GeO2 [Ima2] by CAM-B3LYP -> calculated direct gap Eg,dir 9.040 eV; vs expt.: GeO2 (rutile, P42/mnm): band gap 4.68 eV
LuSb2O4Cl [P4/mmm], +0.8% equibiaxial strain in (100) by MS0 -> atomic volume 15.4 A^3/atom
ZrLiNO [Pmmn] by SevenNet-l3i5+D3(BJ) (machine-learned potential) -> heat of formation -2.16 eV atom⁻¹
ordered InAl0.5Ga0.5Se3 [P1] by HSEsol -> atomic volume 26.6 A^3/atom